Calculated properties

Crystal  Space group  Theory  Theoretical electronic band gap [eV]
CdGaPS  Pmn2$_1$  DFT-HSE06  2.1